Simulation summary

Y3RuSn3Ge2 (space group P-62m), +0.75% uniaxial strain along [1-100] by r²SCAN => electronic DOS in a window of about ±0.2 eV centered on the Fermi energy 0.493 states/eV per atom, elastic strain energy -0.764 meV per atom, uniaxial stress (tension positive) -0.924 GPa
ZrTaMo4 (space group Cmmm), +1.2% shear strain between [010] and [001] by PBEsol => theoretical energy band gap 0.00 eV
Cs2NbBr4I2 (space group I4/mmm) by PET-OMat-S (machine-learned potential) => average volume per atom 41.6 Å^3/atom
In2Al4PSb5 (space group Cm), -1.2% biaxial strain in the (001) plane by MACE-MPA-0 (machine-learned potential) => average volume per atom 29.6 Å^3/atom
SnZnSSe (space group P6_3mc) by PBEsol => theoretical energy band gap 0.67 eV
TaCoGe2 (space group P4/nmm), on the lattice of HfCoGe2 by r²SCAN => compression modulus 129 GPa
MgScAl6 (space group P4/mmm), -1% biaxial strain in the (001) plane by rev-vdW-DF2 => theoretical energy band gap 0.00 eV
Ba4Sr3MgGe4 (space group Pm), +1.5% biaxial strain in the (001) plane by r²SCAN => elastic strain energy 1.967 meV per atom, mean in-plane stress (negative in compression) 0.644 GPa
C10H4Cl2N4Se4 (space group P2_1/c) by LDA (remark: doubtful) => effective mass of electrons 0.87 m_0
YScGaN3 (space group Imm2), at 2.5 GPa by PBEsol => average volume per atom 11.6 Å^3/atom
Mg3HgTeSe3 (space group Ima2) by RS-DDH => theoretical energy band gap 1.98 eV
Ti3MoRu2 (space group P-3m1) by MACE-MPA-0 (machine-learned potential) => average volume per atom 14.8 Å^3/atom